With r2SCAN+rVV10, we obtain for a 2-atom Sn cluster on bare TiN(100) (lowest form found, unreacted with the surface) (remark: this method missed its lab check) an E$_{b}$/n relative to isolated adatoms (positive = attractive) of 0.20 eV, an energy cost of splitting off one atom as an isolated adatom of 0.39 eV and a cluster binding energy per atom with respect to atoms in vacuum (> 0 if bound) of 3.21 eV.

Calculations on a 2-atom Rh cluster on bare InP(110) (lowest form found, including any reaction with the surface) with HSE06+D3(BJ)//r2SCAN+rVV10 (remark: the same calculation in r2SCAN+rVV10 missed its lab check; an atom lies within the surface; it reacts with the surface, and a lower structure may well be missing) yield an E$_{b}$/n relative to isolated adatoms (positive = attractive) of 1.11 eV and a cluster binding energy per atom with respect to atoms in vacuum (> 0 if bound) of 4.94 eV.

Calculations on Ru(0001)-supported Sn6 cluster (lowest-energy structure found, unreacted with the surface) with RPBE (remark: the same calculation in r2SCAN+rVV10 missed its lab check) yield an E$_{b}$/n relative to isolated adatoms (positive = attractive) of 0.11 eV, an energy cost of splitting off one atom as an isolated adatom of 0.09 eV, a cluster binding energy per atom with respect to atoms in vacuum (> 0 if bound) of 3.99 eV, a dissociation energy into adsorbed 4-atom and 2-atom clusters of 0.05 eV and a dissociation energy into adsorbed 3-atom and 3-atom clusters of -0.02 eV.

Calculations on Ti(0001)-supported Bi6 cluster (lowest-energy structure found, unreacted with the surface) with r2SCAN+rVV10 (remark: this method missed its lab check; a larger cell may hold a lower, longer shape; the slab's magnetism may be an artefact) yield an E$_{b}$/n relative to isolated adatoms (positive = attractive) of -0.05 eV, an energy cost of splitting off one atom as an isolated adatom of -0.26 eV and a cluster binding energy per atom with respect to atoms in vacuum (> 0 if bound) of 4.04 eV.

With r2SCAN+rVV10, we obtain for Rh_2 cluster on the clean ZrN(100) surface (lowest-energy structure found, unreacted with the surface) (remark: this method missed its lab check) an E$_{b}$/n relative to isolated adatoms (positive = attractive) of 0.30 eV, an energy cost of splitting off one atom as an isolated adatom of 0.60 eV, an energy per atom relative to the bulk metal of 0.93 eV and a cluster binding energy per atom with respect to atoms in vacuum (> 0 if bound) of 4.86 eV.

With r2SCAN+rVV10, we obtain for Bi_6/ML-WSe$_{2}$ (ML = monolayer) (lowest-energy structure found, unreacted with the surface) (remark: this method missed its lab check) an E$_{b}$/n relative to isolated adatoms (positive = attractive) of 1.80 eV, an energy cost of splitting off one atom as an isolated adatom of 2.22 eV, a cluster binding energy per atom with respect to atoms in vacuum (> 0 if bound) of 2.09 eV, a dissociation energy into adsorbed 4-atom and 2-atom clusters of 1.40 eV and a dissociation energy into adsorbed 3-atom and 3-atom clusters of 2.40 eV.

Calculations on a 2-atom Cu cluster on fluorinated α-Al2O3(0001), with 15.3 bridging F per nm² (lowest form found, unreacted with the surface) with HSE06+D3(BJ)//r2SCAN+rVV10 (remark: the same calculation in r2SCAN+rVV10 missed its lab check) yield an E$_{b}$/n relative to isolated adatoms (positive = attractive) of 0.90 eV, an energy cost of splitting off one atom as an isolated adatom of 1.80 eV and a cluster binding energy per atom with respect to atoms in vacuum (> 0 if bound) of 1.13 eV.

Calculations on Cu(111)-supported Al6 cluster (lowest-energy structure found, unreacted with the surface) with GGA-PBEsol (remark: the same calculation in r2SCAN+rVV10 missed its lab check; a larger cell may hold a lower, longer shape; a cluster changed between flat and heaped in this method) yield an E$_{b}$/n relative to isolated adatoms (positive = attractive) of 0.49 eV, an energy cost of splitting off one atom as an isolated adatom of 0.78 eV, an energy per atom relative to the bulk metal of -0.07 eV, a cluster binding energy per atom with respect to atoms in vacuum (> 0 if bound) of 3.88 eV, a dissociation energy into adsorbed 4-atom and 2-atom clusters of 1.33 eV and a dissociation energy into adsorbed 3-atom and 3-atom clusters of 1.37 eV.

Calculations on Sb_6/W$_{2}$N(001), tetragonal β-Mo$_{2}$N prototype, unterminated (lowest-energy structure found, unreacted with the surface) with r2SCAN+rVV10 (remark: this method missed its lab check; the program warned about an electronic state; the slab's magnetism may be an artefact; the surface is metastable, as it has a lower form) yield an E$_{b}$/n relative to isolated adatoms (positive = attractive) of -0.60 eV, an energy cost of splitting off one atom as an isolated adatom of -0.50 eV, a cluster binding energy per atom with respect to atoms in vacuum (> 0 if bound) of 4.51 eV, a dissociation energy into adsorbed 4-atom and 2-atom clusters of 1.38 eV and a dissociation energy into adsorbed 3-atom and 3-atom clusters of 1.31 eV.

Calculations on 6-atom rhodium cluster on an unsupported MoS$_{2}$ monolayer with one out of 16 upper-layer S atoms missing (lowest-energy structure found, unreacted with the surface) with GGA-PBEsol (remark: the same calculation in r2SCAN+rVV10 missed its lab check; each separated part has a vacancy of its own; rests on an intact structure that is metastable against reacting with the surface) yield an E$_{b}$/n relative to isolated adatoms (positive = attractive) of -0.44 eV, an energy cost of splitting off one atom as an isolated adatom of -0.59 eV, a dissociation energy into adsorbed 4-atom and 2-atom clusters of -0.57 eV and a dissociation energy into adsorbed 3-atom and 3-atom clusters of -1.39 eV.

Calculations on a 5-atom Pt cluster on bare TaC(100) (lowest form found, unreacted with the surface) with GGA-PBEsol (remark: the same calculation in r2SCAN+rVV10 missed its lab check; a larger cell may hold a lower, longer shape) yield an E$_{b}$/n relative to isolated adatoms (positive = attractive) of 0.61 eV, an energy cost of splitting off one atom as an isolated adatom of 0.87 eV, an energy per atom relative to the bulk metal of 0.41 eV and a dissociation energy into adsorbed 3-atom and 2-atom clusters of 0.76 eV.

Calculations on an adsorbed iridium cluster of 5 atoms on clean α-MoO$_{3}$(010) (lowest-energy structure found, unreacted with the surface) with GGA-PBEsol (remark: the same calculation in r2SCAN+rVV10 missed its lab check) yield an E$_{b}$/n relative to isolated adatoms (positive = attractive) of 0.79 eV, an energy per atom relative to the bulk metal of 2.50 eV, a cluster binding energy per atom with respect to atoms in vacuum (> 0 if bound) of 5.88 eV and a dissociation energy into adsorbed 3-atom and 2-atom clusters of 1.54 eV.